Calculated properties

crystal & space group & case & method & remark & result \\
\hline
HfB2 & P6/mmm, No. 191 & using the TiB2 cell parameters & PBE & - & density of states within about 0.2 eV of the Fermi level 0.091 states/eV per atom \\
ZrHf2C3 & P-3m1 & - & PBE & - & density of states within about 0.2 eV of the Fermi level 0.143 states/eV per atom \\
hcp Mg & P63/mmc, No. 194 & - & RPBE & - & density of states within about 0.2 eV of the Fermi level 0.350 states/eV per atom; mean Fermi velocity 10.37 10⁵ m/s \\
Ti2CIn MAX phase & - & - & LDA & - & density of states within about 0.2 eV of the Fermi level 0.307 states/eV per atom \\
IrSn2 & Fm-3m, No. 225 & - & PW91 & - & density of states within about 0.2 eV of the Fermi level 0.468 states/eV per atom \\
Ni3Ge & Pm-3m, No. 221 & using the Ni3Sn cell parameters & PBEsol & doubtful: the average over energy may be far from the value at the Fermi level itself, and can even change the other way & density of states within about 0.2 eV of the Fermi level 0.706 states/eV per atom \\
Pt2Ga3 & P-3m1, No. 164 & - & r2SCAN & - & density of states within about 0.2 eV of the Fermi level 0.227 states/eV per atom; Drude plasma energy (mean over directions) 5.452 eV; Drude plasma energy (in the basal plane) 6.030 eV; Drude plasma energy (along c) 4.055 eV; resistivity times mean free path, ρλ (mean over directions) 15.24 10⁻¹⁶ Ω m²; resistivity times mean free path, ρλ (in the basal plane) 12.65 10⁻¹⁶ Ω m² \\
CsCl-type RhAl & - & -1.5% [111] uniaxial strain, lateral dimensions fixed & LDA & - & density of states within about 0.2 eV of the Fermi level 0.243 states/eV per atom; mean Fermi velocity 5.500 10⁵ m/s; Drude plasma energy (mean over directions) 5.009 eV; Drude plasma energy (in the basal plane) 5.012 eV; Drude plasma energy (along c) 5.003 eV; resistivity times mean free path, ρλ (mean over directions) 16.79 10⁻¹⁶ Ω m² \\
TiTaRu2 & P4/mmm, No. 123 & - & PBE & - & density of states within about 0.2 eV of the Fermi level 0.826 states/eV per atom; mean Fermi velocity 3.284 10⁵ m/s \\
hexagonal close-packed Zr & - & uniaxial [11-20] strain of +2.4% & LDA & - & density of states within about 0.2 eV of the Fermi level 1.065 states/eV per atom; Drude plasma energy (mean over directions) 4.229 eV; resistivity times mean free path, ρλ (mean over directions) 11.84 10⁻¹⁶ Ω m² \\
Li3Al2 & R-3m, No. 166 & - & PBEsol & - & density of states within about 0.2 eV of the Fermi level 0.193 states/eV per atom; Drude plasma energy (mean over directions) 5.324 eV; Drude plasma energy (in the basal plane) 5.452 eV; Drude plasma energy (along c) 5.058 eV; resistivity times mean free path, ρλ (mean over directions) 16.48 10⁻¹⁶ Ω m²; resistivity times mean free path, ρλ (in the basal plane) 15.48 10⁻¹⁶ Ω m² \\
SrPd5 & P6/mmm, No. 191 & - & PBEsol & - & density of states within about 0.2 eV of the Fermi level 0.896 states/eV per atom; Drude plasma energy (mean over directions) 4.732 eV; Drude plasma energy (in the basal plane) 4.337 eV; Drude plasma energy (along c) 5.436 eV; resistivity times mean free path, ρλ (mean over directions) 9.769 10⁻¹⁶ Ω m²; resistivity times mean free path, ρλ (in the basal plane) 12.21 10⁻¹⁶ Ω m² \\